compound  system  theory  remark  result
C on Si's site near the interface of nitrided SiO2 on the polar faces of 4H-SiC  5.8 Å into the 4H-SiC from interface 1, the Si face, (0001), of 4H-SiC against nitrided SiO2, at a site bonded to 4 C  HSE06  one site in one model; one charge is only metastable; this method missed its lab check  E_vert(-2 → -1) − EV in 4H-SiC 2.47 eV; Franck-Condon relaxation energy in charge state -1 after the vertical transition from -2 0.86 eV; mass-weighted distortion ΔQ (-1/-2) 1.5 amu^½ Å
a Si dangling bond (backed by three C) near the interface of Al2O3 on 4H-SiC(0001)  0.9 Å into the 4H-SiC from interface 1, the Si face, (0001), of 4H-SiC against Al2O3  HSE06  one site in one model; this method failed its lab check  E_vert(0 → -1) − EV in 4H-SiC 3.33 eV; Franck-Condon relaxation energy in charge state -1 after the vertical transition from 0 0.78 eV; E_vert(-1 → 0) − EV in 4H-SiC 1.47 eV; Franck-Condon relaxation energy in charge state 0 after the vertical transition from -1 1.07 eV; mass-weighted distortion ΔQ (0/-1) 2.4 amu^½ Å